{"formula": "Ru3Fe3NbTa2Ti3", "sg": "Cmm2", "xc": "DFT (PBEsol)", "formation energy [eV per atom]": -0.4}
{"formula": "LuYO3 (lutetium yttrium oxide)", "sg": "P21/m", "xc": "r2SCAN meta-GGA", "formation energy [eV per atom]": -3.7}
{"formula": "LaAgN (lanthanum silver nitride)", "sg": "P4/nmm", "xc": "PET-MAD-S 1.6 (machine-learned potential)", "formation energy [eV per atom]": -1.0}
{"formula": "manganese hexafluorotitanate", "sg": "P-1", "xc": "HSE06 hybrid DFT", "remark": "doubtful: it includes the strain energy of another functional's geometry", "formation energy [eV per atom]": -3.4}
{"formula": "ordered Zr2In0.5Ga0.5", "sg": "C2/m", "xc": "r2SCAN meta-GGA", "formation energy [eV per atom]": -0.4}
{"formula": "ordered Mg0.5Hg0.5SnP2", "sg": "I-4", "xc": "LAK", "remark": "doubtful: it includes the strain energy of another functional's geometry", "formation energy [eV per atom]": -0.2}
{"formula": "Sn3Si5GeC3", "sg": "Cm", "xc": "SevenNet-l3i5 (machine-learned potential)", "formation energy [eV per atom]": 0.4}
{"formula": "Ti2GeN", "sg": "R-3m", "xc": "vdW-DF3-opt2", "formation energy [eV per atom]": -1.3}
{"formula": "ordered NaGaSe1.5Te0.5", "sg": "C2", "xc": "r2SCAN meta-GGA", "formation energy [eV per atom]": -0.9}
{"formula": "Ba3PbZr2O9 (barium lead zirconium oxide)", "sg": "P-3m1", "xc": "DFT (PBEsol)", "formation energy [eV per atom]": -2.9}
{"formula": "MgCd3STe3", "sg": "R3m", "xc": "DFT-LDA", "formation energy [eV per atom]": -0.5}
{"formula": "La-Pd-Zn compound LaPd4Zn", "sg": "F-43m", "xc": "DFT (PBEsol)", "formation energy [eV per atom]": -0.6}
{"formula": "MgCdVO4 (magnesium cadmium vanadium oxide)", "sg": "Cm", "xc": "DFT (PBEsol)", "formation energy [eV per atom]": -2.0}
{"formula": "Ca2Ir2ZnSi (calcium iridium zinc silicide)", "sg": "P4mm", "xc": "revTPSS", "formation energy [eV per atom]": -0.6}
{"formula": "ordered W0.625Mo0.375", "sg": "P-4m2", "xc": "WC", "formation energy [eV per atom]": 0.1}
{"formula": "CdIn4P4S", "sg": "R3m", "xc": "DFT-LDA", "remark": "doubtful: it includes the strain energy of another functional's geometry", "formation energy [eV per atom]": -0.3}